{"compound": "orthorhombic SnC", "space_group": "Imm2", "method": "HSE03", "mean atomic volume [Å3/atom]": 16}
{"compound": "half-Heusler ZrRhSb", "method": "PET-OMat-S (machine-learned potential)", "mean atomic volume [Å3/atom]": 21}